Computed values

r2SCAN run on RbH3Te (Pnnm) finished: mean net atomic charge of Rb from Bader analysis = 0.82 e, mean net atomic charge of H from Bader analysis = -0.03 e, mean net atomic charge of Te from Bader analysis = -0.74 e
r2SCAN run on TiTa5Mo6 (Immm) finished: plasma frequency = 6.79 eV, r.m.s. Fermi speed = 5.71 ×10⁵ m/s, ρ_0 × λ = 6.95 ×10⁻¹⁶ Ω m², min. plasma freq. = 6.32 eV, maximum plasma frequency = 7.57 eV, ρλ along the most favorable axis = 5.79 ×10⁻¹⁶ Ω m²